Calculated properties

1. AlB₂ in P6/mmm: SOGGA D(E) averaged from about 0.4 eV below to about 0.4 eV above EF 0.124 states/eV per atom
2. Al₃Cu₃Pt₄ in P3m1, neutral Pt monovacancy (V_Pt) (next to 4 Al and 4 Cu), 30-atom supercell: rev-vdW-DF2 D(E) averaged from about 0.4 eV below to about 0.4 eV above EF 0.368 states/eV per atom
3. GaPdBa in P2₁3: HSE12 D(E) averaged from about 0.4 eV below to about 0.4 eV above EF 0.529 states/eV per atom
4. Ti3TaAl2N2 in P3m1, O substituting for N (next to 3 Ta and 3 Ti), 1 in 8: DFT (r2SCAN) D(E) averaged from about 0.4 eV below to about 0.4 eV above EF 0.435 states/eV per atom
5. Al₂Ga₂In₂N₃AsP₂ in P1: hybrid DFT (HSE06) D(E) averaged from about 0.4 eV below to about 0.4 eV above EF 0.064 states/eV per atom
6. Sc₈C₃N in R3̄m, neutral N monovacancy (V_N), 48-atom supercell: r²SCAN+D3(BJ)-ATM D(E) averaged from about 0.4 eV below to about 0.4 eV above EF 0.615 states/eV per atom
7. Sc4Ag2CuAl in R-3m: WC D(E) averaged from about 0.4 eV below to about 0.4 eV above EF 0.906 states/eV per atom
8. NiTa in P6₃/mmc, Ni-site Ag (Ag_Ni), 1-in-18 replacement: r²SCAN+rVV10 D(E) averaged from about 0.4 eV below to about 0.4 eV above EF 1.010 states/eV per atom
9. Al₄Cr₂Zr in I4/mmm, neutral Zr monovacancy (V_Zr), 28-atom supercell: DFT (r2SCAN) (remark: doubtful: the cells may differ in a second way, such as a distortion that only some of them made, so their differences needn't come from the stated change) D(E) averaged from about 0.4 eV below to about 0.4 eV above EF 0.658 states/eV per atom
10. Pt₂Si₃ in P6₃/mmc: HSE12s D(E) averaged from about 0.4 eV below to about 0.4 eV above EF 0.215 states/eV per atom
11. W₄NbTa in P3̄m1, Ta-site Pb (Pb_Ta), 1-in-6 replacement: DFT (r2SCAN) D(E) averaged from about 0.4 eV below to about 0.4 eV above EF 0.480 states/eV per atom
12. SnAlMg₄ in P4/mmm, Al-site Hg (Hg_Al), 1-in-4 replacement: LAK D(E) averaged from about 0.4 eV below to about 0.4 eV above EF 0.307 states/eV per atom
13. In5N2PAs2 in Cm: DFT (r2SCAN) D(E) averaged from about 0.4 eV below to about 0.4 eV above EF 0.033 states/eV per atom
14. CaZnIn5 in P4/mmm, Y substituting for Ca, 1 in 4: r²SCAN+SOC D(E) averaged from about 0.4 eV below to about 0.4 eV above EF 0.370 states/eV per atom
15. Ba2In2Bi2P in C2/m, Si substituting for Bi, 1 in 8: DFT (r2SCAN) D(E) averaged from about 0.4 eV below to about 0.4 eV above EF 0.276 states/eV per atom
16. V₂TiZrSi₈ in P1, neutral N at an interstitial site (Nᵢ), 36-atom supercell: DFT (PBEsol) D(E) averaged from about 0.4 eV below to about 0.4 eV above EF 0.451 states/eV per atom